| Compound | System | Method | Remark | Result |
|---|---|---|---|---|
| gaseous RuH(PhEt)(SH) | PhEt: ethylbenzene | ωB97X-D3(BJ) | - | dipole moment 4.52 D |
| HCHO* → HCO* + H* on Mo(110) precovered with 2.9 (CH3)3CN/nm² | surface cell area 1.75 nm² | rev-vdW-DF2 | this method missed its lab check on clean surfaces' barriers; any barrier to entering the layer is left out | energy of the transition state relative to the gas-phase reactant -1.80 eV |
| BP (F-43m) with Si on 3.12% of the P sites (1.3×10²¹ cm⁻³) | periodic array of neutral dopants, at the undoped r2SCAN lattice, no spin-orbit coupling | TASK on r²SCAN geometries | not checked against measurements | shift of the valence band edge on doping (aligned at the host's cores) 0.166 eV; spectral weight kept by the valence band edge 96 %; share of the valence band edge on Si 3.2 %; shift of the conduction band edge on doping (aligned at the host's cores) 0.074 eV; spectral weight kept by the conduction band edge 99 %; share of the conduction band edge on Si 0.8 % |
| ligand-exchange pathway from MoF6 + In(CH3)3 to Mo(CH3)F5 + In(CH3)2F in the gas phase | - | PW6B95-D3(BJ)//ωB97X-D3(BJ) | not checked against measurements | reaction enthalpy at 298 K -3.1 kJ/mol |
| subsurface interstitial N under the Ru(10-11) surface | the most weakly bound atom of an adsorbed layer of 4.5 N atoms/nm² (3 per cell), with the others left on the surface, most stable site up to 2.15 Å deep | rev-vdW-DF2 | - | height of N above the clean surface's top atoms -0.43 Å; distance from N to the nearest Ru 1.85 Å; distance from N to the nearest other N of the layer 3.77 Å; Bader charge of N -0.97 e |
| zinc-blende GaAs | arsenic monovacancy (V_As), q = +1 | HSE06 (partly with r²SCAN force constants) + T-matrix | not checked against measurements; the defect's scattering is probably a little low; a charged defect's resonance can depend on the cell's size; a lower structure may have been missed; this charge state may not be the stable one | lowest resonant phonon-scattering frequency (sharp or broad, from the scattering phase shifts) 1.6 THz |
| atomic Pd adsorbed on the Si-terminated (100) facet of PdSi (structure type MnP) | bulk-truncated surface | RPBE | the same calculation in r2SCAN missed its lab check on pure metals' adatoms; its lowest form is Pd on Si's site plus Si adatom; a lower form of the defect may exist; may not be converged with the cell's size; another, rearranged cut of this plane is lower; this ideal face wouldn't be stable in equilibrium | migration barrier (along [010]) 0.43 eV; activation energy of diffusion, formation plus migration (along [010], stoichiometric crystal at 300 °C) 0.76 eV; migration barrier counted from the lowest metastable state on its path (along [010]) 0.26 eV |
| a-In–Ga–Zn–O with cation ratio In:Ga:Zn = 1:1:2 | O atom (bonded to 2 In and 1 Zn; 3.49 Å from the defect) at interstitial H (charge +1; as a hydroxyl; nearest metals Ga at 2.5 Å, In at 2.6 Å, In at 2.7 Å, Ga at 2.9 Å and Zn at 3.0 Å) | r²SCAN | such values missed their lab check; a learned potential made the glass | quadrupole coupling C_Q of ¹⁷O 5.53 MHz; field-gradient asymmetry η 0.38 |